Relaxed structures from a DFT study of interstitial Ni at the As core of the perfect 60° dislocation in GaAs (F-43m)

They can include metastable forms and reference structures, such as a clean host or a free molecule. Learned potentials proposed many of the starting structures, and made any amorphous part.

The defect in the dipole's cell (As288Ga288Ni, charge +2, net moment 1.3 μB), relaxed in r2SCAN:
577
Lattice="18.9511 -19.7375 -0.8986 22.6495 19.7375 0.508 0 0 16.0337" pbc="T T T"
As 24.829 -0.434 -0.226
As 23.021 -3.708 0.014
Ga 18.351 -2.879 -0.001
Ga 25.329 -2.871 0.017
Ga 23.187 -6.172 0.143
As 16.111 -3.755 0.086
As 20.638 -16.859 0.209
Ga 23.015 -16.021 0.203
As 23.187 -13.556 0.236
As 25.607 -10.274 0.232
Ga 20.931 -9.452 0.223
As 20.879 -6.991 0.164
As 27.96 -6.923 0.209
Ga 16.276 -6.199 0.225
As 30.339 -3.439 0.191
As 11.19 -0.729 0.236
Ga 16.12 -16.038 0.266
As 16.277 -13.583 0.328
Ga 25.549 -12.762 0.252
Ga 18.58 -12.741 0.266
As 18.626 -10.284 0.268
Ga 27.954 -9.441 0.274
Ga 30.302 -5.995 0.274
Ga 14.073 -9.488 0.387
As 14.018 -7.063 0.39
Ga 11.653 -3.114 0.411
As 11.787 -10.291 0.513
Ga 32.876 -2.743 0.495
Ga 9.471 -6.392 0.619
As 7.156 -7.055 0.723
As 9.457 -4.004 0.729
As 40.419 -0.437 0.664
As 33.501 -0.321 0.74
Ga 35.909 0.442 0.693
As 36.459 2.866 0.838
Ga 5.149 -2.861 0.866
As 5.621 -0.432 1.041
Ga 1.186 0.444 1.046
Ga 32.141 3.968 1.009
Ga 34.446 7.04 0.962
Ga 8.003 0.347 1.055
As 8.796 2.733 1.136
As 29.905 3.109 1.148
As 32.133 6.356 1.063
Ga 27.565 7.073 1.242
Ga 29.813 10.274 1.163
Ga 11.352 3.455 1.277
As 11.312 6 1.258
Ga 13.654 6.923 1.332
As 13.657 9.442 1.278
As 27.521 9.493 1.258
Ga 25.325 13.586 1.337
Ga 25.453 3.742 1.417
As 18.411 6.155 1.412
As 25.316 6.186 1.355
Ga 20.718 6.984 1.406
As 20.67 9.444 1.377
Ga 16.003 10.269 1.351
Ga 22.974 10.28 1.351
As 23.024 12.737 1.379
As 16.063 12.757 1.356
Ga 18.422 13.555 1.396
As 25.489 16.039 1.415
As 16.269 2.838 1.468
As 23.217 2.859 1.509
Ga 18.573 3.692 1.497
As 18.618 16.02 1.458
Ga 20.99 16.862 1.464
As 14.483 -0.531 1.574
Ga 16.718 0.395 1.667
Ga 23.632 0.42 1.736
As 21.374 -0.44 1.753
As 28.277 -0.361 1.776
As 19.527 -3.715 2.026
Ga 21.806 -2.881 1.988
As 26.608 -3.659 2.065
Ga 14.957 -2.929 2.071
Ga 28.953 -2.774 2.123
Ga 30.271 0.901 2.068
Ga 19.531 -16.021 2.221
Ga 22.038 -12.732 2.241
As 22.094 -10.267 2.23
Ga 24.425 -9.452 2.226
As 17.427 -7.013 2.23
As 24.392 -6.977 2.163
Ga 19.707 -6.172 2.16
Ga 26.72 -6.139 2.188
As 17.197 -16.884 2.259
As 19.709 -13.563 2.263
Ga 15.183 -12.733 2.345
As 29.119 -10.32 2.297
Ga 17.488 -9.462 2.277
As 31.477 -6.89 2.31
As 15.204 -10.298 2.376
Ga 12.878 -6.283 2.415
As 12.774 -3.862 2.403
Ni 10.905 0.081 2.378
Ga 10.641 -9.526 2.54
Ga 33.854 -6.125 2.455
As 34.014 -3.64 2.506
As 10.616 -7.125 2.6
Ga 36.448 -2.865 2.568
Ga 6.066 -6.215 2.75
As 36.966 -0.433 2.687
Ga 39.345 0.419 2.676
As 6.141 -3.781 2.847
Ga 8.446 -3.128 2.769
Ga 32.572 0.727 2.788
Ga 35.462 3.788 2.861
As 35.541 6.21 2.946
As 2.257 -0.413 3.047
As 33.173 3.083 2.983
As 8.871 -0.724 3.073
Ga 4.628 0.445 3.08
As 5.194 2.868 3.106
Ga 7.637 3.627 3.137
Ga 30.999 7.114 3.09
As 30.966 9.516 3.146
Ga 28.766 3.904 3.169
As 7.756 6.115 3.163
As 28.72 6.311 3.23
Ga 10.135 6.891 3.241
As 12.674 2.704 3.327
As 24.112 9.455 3.348
Ga 12.488 10.317 3.262
Ga 26.393 10.303 3.278
As 26.419 12.739 3.326
As 26.603 2.912 3.427
Ga 15.009 3.646 3.427
As 14.883 6.127 3.359
As 21.887 6.16 3.416
Ga 17.214 6.97 3.402
Ga 24.165 7.006 3.364
As 17.181 9.445 3.364
Ga 19.51 10.264 3.381
As 19.571 12.73 3.398
Ga 21.898 13.564 3.393
Ga 24.425 16.89 3.438
Ga 13.265 0.25 3.511
As 19.776 2.859 3.528
Ga 22.051 3.705 3.498
As 22.093 16.023 3.459
As 17.916 -0.443 3.725
Ga 20.179 0.413 3.718
Ga 27.05 0.496 3.728
As 24.829 -0.434 3.784
As 23.021 -3.708 4.023
Ga 18.352 -2.878 4.009
Ga 25.329 -2.871 4.026
As 16.112 -3.752 4.096
As 20.639 -16.858 4.218
Ga 23.016 -16.02 4.216
As 23.187 -13.556 4.245
As 25.608 -10.274 4.241
Ga 20.931 -9.452 4.232
As 20.879 -6.99 4.173
As 27.96 -6.922 4.217
Ga 16.276 -6.198 4.233
Ga 23.187 -6.172 4.152
As 30.339 -3.438 4.199
Ga 16.12 -16.037 4.275
As 16.277 -13.583 4.337
Ga 25.55 -12.763 4.262
Ga 18.58 -12.741 4.274
As 18.626 -10.284 4.278
Ga 27.954 -9.441 4.282
Ga 30.302 -5.995 4.283
Ga 14.074 -9.489 4.395
As 14.02 -7.065 4.402
Ga 11.655 -3.091 4.434
As 11.788 -10.29 4.522
Ga 32.876 -2.742 4.503
As 11.209 -0.696 4.487
Ga 9.471 -6.377 4.63
As 7.158 -7.051 4.731
As 9.457 -3.987 4.746
As 40.42 -0.436 4.673
As 33.501 -0.321 4.748
Ga 35.909 0.442 4.702
As 36.459 2.866 4.847
Ga 5.166 -2.855 4.884
Ga 32.141 3.968 5.017
Ga 34.446 7.041 4.97
As 5.705 -0.435 5.08
Ga 1.186 0.444 5.057
Ga 8.122 0.371 5.109
As 8.82 2.764 5.149
As 32.133 6.356 5.072
As 29.905 3.11 5.156
Ga 29.815 10.277 5.172
Ga 11.36 3.466 5.291
As 11.317 6.008 5.265
Ga 13.656 6.926 5.341
Ga 27.565 7.075 5.251
As 13.659 9.445 5.287
As 27.523 9.495 5.266
Ga 25.33 13.589 5.347
Ga 25.454 3.742 5.425
As 18.411 6.156 5.42
As 25.317 6.187 5.364
Ga 20.717 6.984 5.415
As 20.671 9.445 5.386
Ga 16.004 10.271 5.36
Ga 22.975 10.281 5.36
As 23.027 12.739 5.388
As 16.064 12.758 5.364
Ga 18.423 13.556 5.405
As 25.501 16.043 5.426
As 16.263 2.84 5.479
As 23.217 2.859 5.519
Ga 18.569 3.693 5.506
As 18.619 16.021 5.467
Ga 20.991 16.863 5.473
As 14.489 -0.53 5.608
Ga 16.722 0.402 5.69
Ga 23.631 0.421 5.746
As 21.372 -0.439 5.765
As 28.277 -0.361 5.784
As 19.527 -3.715 6.036
Ga 21.806 -2.88 5.997
As 26.608 -3.659 6.074
Ga 14.945 -2.94 6.082
Ga 28.953 -2.774 6.132
Ga 30.27 0.902 6.076
Ga 19.531 -16.02 6.229
Ga 22.038 -12.731 6.25
As 22.095 -10.266 6.239
Ga 24.425 -9.452 6.235
As 17.426 -7.011 6.239
As 24.392 -6.977 6.172
Ga 19.706 -6.171 6.169
Ga 26.72 -6.139 6.197
As 17.197 -16.884 6.267
As 19.709 -13.562 6.272
As 29.119 -10.318 6.306
Ga 17.487 -9.46 6.286
As 31.477 -6.889 6.318
Ga 15.183 -12.732 6.354
As 15.204 -10.297 6.386
Ga 12.879 -6.286 6.426
As 12.765 -3.872 6.423
Ga 10.64 -9.524 6.547
Ga 33.854 -6.125 6.464
As 34.014 -3.64 6.515
As 10.615 -7.123 6.607
Ga 36.448 -2.864 6.577
As 36.966 -0.433 6.696
Ga 39.345 0.42 6.685
Ga 6.072 -6.21 6.761
Ga 8.454 -3.094 6.801
Ga 32.571 0.728 6.796
As 6.155 -3.778 6.861
Ga 35.462 3.788 6.869
As 33.172 3.083 6.991
As 35.541 6.211 6.954
As 9.048 -0.727 7.107
As 2.266 -0.413 7.053
Ga 4.64 0.441 7.083
As 5.198 2.867 7.115
Ga 30.999 7.114 7.098
Ga 7.642 3.63 7.152
Ga 28.766 3.904 7.177
As 7.758 6.117 7.173
As 28.72 6.311 7.238
Ga 10.137 6.893 7.249
As 30.966 9.516 7.155
As 12.675 2.717 7.33
Ga 12.489 10.318 7.27
Ga 26.394 10.305 7.287
As 26.424 12.742 7.335
As 26.603 2.912 7.436
Ga 15 3.644 7.44
As 14.883 6.126 7.368
As 21.886 6.16 7.424
Ga 17.212 6.969 7.411
Ga 24.165 7.007 7.372
As 17.182 9.445 7.373
As 24.114 9.456 7.357
Ga 19.51 10.264 7.39
As 19.572 12.73 7.407
Ga 21.899 13.564 7.401
Ga 24.429 16.89 7.446
Ga 13.155 0.258 7.47
As 19.773 2.859 7.536
Ga 22.049 3.705 7.507
As 22.096 16.024 7.467
As 17.914 -0.443 7.743
Ga 20.176 0.414 7.732
Ga 27.05 0.496 7.737
As 24.829 -0.434 7.793
As 23.021 -3.708 8.032
Ga 18.348 -2.879 8.018
Ga 25.329 -2.871 8.034
As 16.107 -3.75 8.108
As 20.64 -16.858 8.226
Ga 23.018 -16.021 8.222
As 25.608 -10.273 8.25
Ga 20.93 -9.451 8.24
As 20.878 -6.99 8.182
As 27.961 -6.922 8.226
Ga 16.274 -6.195 8.243
Ga 23.187 -6.172 8.16
As 30.339 -3.439 8.207
Ga 16.119 -16.037 8.283
As 16.277 -13.583 8.345
As 23.188 -13.556 8.253
Ga 25.551 -12.762 8.271
Ga 18.579 -12.739 8.282
As 18.626 -10.282 8.286
Ga 27.955 -9.44 8.291
Ga 30.302 -5.995 8.291
Ga 14.073 -9.489 8.405
As 14.02 -7.066 8.413
Ga 11.645 -3.023 8.434
As 11.143 -0.648 8.403
As 11.787 -10.289 8.529
Ga 32.875 -2.742 8.511
Ga 9.473 -6.372 8.638
As 7.161 -7.051 8.741
As 40.423 -0.436 8.679
Ga 35.906 0.442 8.709
As 9.47 -3.987 8.76
As 33.499 -0.321 8.756
Ga 5.167 -2.856 8.891
As 36.458 2.866 8.855
Ga 32.141 3.968 9.025
Ga 34.445 7.042 8.978
As 5.709 -0.439 9.085
Ga 8.13 0.344 9.092
Ga 1.191 0.443 9.062
As 32.133 6.357 9.08
As 8.821 2.75 9.156
As 29.905 3.11 9.164
Ga 29.815 10.278 9.181
Ga 11.356 3.461 9.292
As 11.316 6.006 9.273
Ga 13.654 6.926 9.348
Ga 27.565 7.075 9.259
As 13.659 9.445 9.295
As 27.523 9.495 9.275
Ga 25.453 3.742 9.434
As 18.409 6.153 9.429
As 25.317 6.187 9.373
Ga 20.716 6.983 9.423
As 20.671 9.444 9.394
Ga 16.004 10.271 9.368
Ga 22.975 10.281 9.368
As 23.027 12.739 9.396
As 16.064 12.759 9.372
Ga 18.423 13.556 9.413
Ga 25.33 13.589 9.355
As 25.502 16.042 9.435
As 16.259 2.839 9.487
As 23.217 2.859 9.527
Ga 18.564 3.69 9.515
As 18.62 16.021 9.475
Ga 20.992 16.863 9.48
As 14.449 -0.536 9.585
Ga 16.683 0.394 9.694
As 21.373 -0.439 9.775
As 28.278 -0.361 9.792
Ga 23.631 0.421 9.755
As 19.525 -3.715 10.044
Ga 21.804 -2.881 10.006
As 26.609 -3.659 10.082
Ga 14.936 -2.925 10.092
Ga 28.954 -2.774 10.14
Ga 30.271 0.902 10.085
Ga 19.53 -16.019 10.235
As 22.094 -10.265 10.246
Ga 24.425 -9.451 10.243
As 17.425 -7.01 10.248
As 24.392 -6.976 10.18
Ga 19.706 -6.171 10.178
Ga 26.72 -6.139 10.206
As 17.196 -16.884 10.275
As 19.708 -13.561 10.279
Ga 22.037 -12.73 10.256
As 29.119 -10.319 10.314
Ga 17.487 -9.459 10.295
As 31.477 -6.89 10.326
Ga 15.183 -12.734 10.363
As 15.204 -10.299 10.394
Ga 12.872 -6.271 10.429
As 12.754 -3.856 10.414
Ga 33.854 -6.125 10.471
As 34.013 -3.64 10.522
Ga 10.64 -9.523 10.556
As 10.614 -7.124 10.615
Ga 36.447 -2.865 10.584
As 36.963 -0.433 10.702
Ga 39.341 0.421 10.688
Ga 6.072 -6.209 10.768
Ga 8.457 -3.093 10.806
Ga 32.572 0.727 10.805
As 6.157 -3.777 10.87
Ga 35.462 3.788 10.877
As 33.173 3.083 10.999
As 35.541 6.21 10.962
As 9.051 -0.727 11.118
As 2.266 -0.413 11.059
Ga 4.642 0.441 11.084
As 5.199 2.867 11.122
Ga 30.999 7.114 11.106
Ga 7.644 3.626 11.153
Ga 28.766 3.904 11.186
As 7.758 6.115 11.18
As 28.72 6.311 11.246
As 30.966 9.516 11.163
As 12.671 2.711 11.334
Ga 10.137 6.892 11.255
Ga 12.489 10.318 11.278
Ga 26.394 10.305 11.295
As 26.425 12.742 11.343
As 26.603 2.912 11.444
Ga 14.995 3.643 11.447
As 14.882 6.125 11.376
As 21.886 6.16 11.432
Ga 17.211 6.968 11.419
Ga 24.165 7.007 11.38
As 17.181 9.444 11.381
As 24.114 9.456 11.365
Ga 19.51 10.263 11.398
As 19.571 12.729 11.415
Ga 21.899 13.564 11.409
Ga 13.145 0.249 11.467
As 19.772 2.858 11.543
Ga 22.048 3.704 11.515
As 22.095 16.023 11.475
Ga 24.427 16.89 11.452
As 17.905 -0.444 11.741
Ga 20.169 0.413 11.736
Ga 27.052 0.496 11.745
As 24.831 -0.434 11.8
As 23.021 -3.708 12.039
Ga 18.343 -2.878 12.025
Ga 25.329 -2.871 12.042
As 16.102 -3.748 12.115
As 20.638 -16.858 12.232
Ga 23.015 -16.017 12.225
Ga 20.931 -9.452 12.249
As 20.879 -6.991 12.19
As 27.961 -6.923 12.234
Ga 23.187 -6.172 12.168
As 30.339 -3.439 12.216
Ga 16.12 -16.038 12.291
As 23.186 -13.553 12.26
Ga 25.55 -12.761 12.275
Ga 18.58 -12.74 12.291
As 18.626 -10.284 12.294
As 25.607 -10.272 12.257
Ga 27.955 -9.441 12.299
Ga 16.272 -6.193 12.251
Ga 30.302 -5.995 12.3
As 16.277 -13.583 12.354
Ga 14.073 -9.488 12.411
As 14.017 -7.064 12.413
Ga 11.645 -3.023 12.433
As 11.139 -0.65 12.423
As 11.787 -10.291 12.537
Ga 32.876 -2.743 12.52
Ga 9.472 -6.375 12.645
As 7.16 -7.052 12.748
As 40.413 -0.436 12.683
Ga 35.909 0.442 12.718
As 9.472 -3.99 12.765
As 33.501 -0.321 12.765
Ga 5.161 -2.857 12.895
As 36.459 2.866 12.863
Ga 32.141 3.968 13.034
Ga 34.446 7.04 12.986
As 5.697 -0.439 13.092
Ga 8.119 0.342 13.087
Ga 1.175 0.446 13.059
As 32.133 6.356 13.088
As 8.816 2.747 13.164
As 29.905 3.109 13.173
Ga 29.815 10.277 13.189
Ga 11.35 3.457 13.288
As 11.316 6.003 13.281
Ga 27.565 7.074 13.267
As 13.658 9.444 13.303
As 27.523 9.495 13.283
Ga 25.453 3.742 13.442
As 18.409 6.153 13.436
As 25.317 6.187 13.381
Ga 13.654 6.925 13.355
Ga 20.716 6.983 13.431
As 20.67 9.444 13.403
Ga 16.003 10.27 13.376
Ga 22.974 10.28 13.376
As 23.026 12.738 13.404
As 16.063 12.758 13.38
Ga 18.422 13.555 13.421
Ga 25.329 13.587 13.363
As 25.498 16.041 13.442
As 16.26 2.837 13.492
As 23.217 2.859 13.534
Ga 18.565 3.689 13.522
As 18.617 16.02 13.482
Ga 20.988 16.863 13.486
As 14.451 -0.537 13.592
Ga 16.689 0.391 13.697
As 21.374 -0.44 13.777
As 28.278 -0.361 13.801
Ga 23.631 0.421 13.761
As 19.526 -3.716 14.05
Ga 21.805 -2.881 14.013
As 26.609 -3.659 14.091
Ga 14.943 -2.925 14.106
Ga 28.954 -2.774 14.149
Ga 30.272 0.901 14.093
Ga 19.531 -16.021 14.244
As 24.392 -6.977 14.188
Ga 19.706 -6.172 14.185
Ga 26.72 -6.139 14.214
As 17.197 -16.885 14.284
As 19.709 -13.563 14.288
Ga 22.038 -12.731 14.266
As 22.095 -10.267 14.255
As 29.119 -10.321 14.323
Ga 17.487 -9.461 14.302
Ga 24.425 -9.452 14.251
As 17.426 -7.012 14.254
As 31.477 -6.89 14.335
Ga 15.182 -12.732 14.371
As 15.203 -10.297 14.402
Ga 12.875 -6.285 14.433
As 12.761 -3.87 14.407
Ga 33.854 -6.125 14.48
As 34.014 -3.64 14.531
Ga 10.64 -9.529 14.564
As 10.614 -7.129 14.621
Ga 36.448 -2.865 14.593
As 36.966 -0.433 14.712
Ga 39.345 0.419 14.7
Ga 6.071 -6.211 14.775
Ga 8.451 -3.101 14.802
Ga 32.572 0.727 14.813
As 6.15 -3.777 14.876
Ga 35.462 3.788 14.886
As 33.173 3.083 15.008
As 35.541 6.21 14.971
As 8.991 -0.72 15.141
As 2.237 -0.413 15.058
Ga 4.595 0.451 15.066
As 5.191 2.868 15.126
Ga 30.998 7.112 15.115
Ga 7.639 3.63 15.155
Ga 28.766 3.903 15.194
As 7.754 6.117 15.187
As 30.965 9.514 15.171
As 12.678 2.738 15.347
As 28.72 6.31 15.255
Ga 10.134 6.889 15.262
Ga 12.488 10.317 15.286
Ga 26.394 10.304 15.302
As 14.885 6.13 15.384
As 21.887 6.16 15.44
Ga 17.215 6.97 15.427
Ga 24.166 7.007 15.388
As 17.181 9.445 15.389
As 24.113 9.456 15.373
Ga 19.51 10.264 15.406
As 19.57 12.729 15.423
As 26.423 12.741 15.351
Ga 21.897 13.563 15.417
Ga 13.237 0.316 15.498
As 26.603 2.911 15.452
Ga 15.014 3.653 15.457
Ga 22.05 3.705 15.523
As 22.089 16.022 15.482
Ga 24.419 16.888 15.457
As 19.775 2.859 15.551
As 17.918 -0.444 15.742
Ga 20.178 0.414 15.741
Ga 27.051 0.495 15.753
